r2SCAN+rVV10 gives a slab model of the orthorhombic Pca21 ZrO2 (111) surface (free-standing, 4 cation layers) (polar axis c, 1×2 cell, with 1 × (O²⁻ added on the positive face and O²⁻ taken off on the negative face) per 92 Å² cell) (remark: the same calculation in HSE06 missed its lab check; the k-mesh can miss a band edge) a bulk-based ionization potential (IP) of the positive polar face of 7.37 eV and an ionisation energy from the bulk band edge (polarisation's negative face) of 7.14 eV.